Simulation summary

- PbClBr (Pnma), (110) surface, 7.8-Å-thick slab: DFT (PBEsol) E_vac − E_CBM 3.4 eV
- L12 MnPt3 (Pm-3m), Pd substituting for Pt, 1 in 24: DFT (PBEsol) substitution energy 0.2 eV
- IrAsTe, (010) thin film, ~12 Å thick, outermost Te replaced by S: DFT (PBEsol) E_vac − E_CBM 4.8 eV
- MoSi5C6 (P3m1), neutral Vac_Si (site 3 of 5), supercell size: 48 atoms, reference: pure elements: SCAN+rVV10 (remark: doubtful: it includes the strain energy of another functional's geometry) formation energy E_f 7.0 eV
- intermetallic Fe3Co4Pt (I4/mmm), neutral Fe_Co, supercell size: 32 atoms, reference: pure elements: vdW-DF2 (remark: doubtful: it includes the strain energy of another functional's geometry) formation energy E_f 0.1 eV
- MnAl (Pm-3m), Sn substituting for Mn, 1 in 16: PBEsol+SOC (remark: doubtful: the result may owe much to the strain of another method's geometry) total magnetization of the cell 36.76 Bohr magnetons, largest local magnetic moment (spin contribution) 2.717 Bohr magnetons
- palladium rhodium sulfide PdRh2S4 (I4_1/amd), neutral Vac_Rh, supercell of 28 atoms: HSE06 hybrid DFT DOS near E_F (about ±0.4 eV) 0.406 states/eV per atom
- TiPtS4 (P-3m1), Ga substituting for Pt, 1 in 6: rVV10 substitution energy -0.1 eV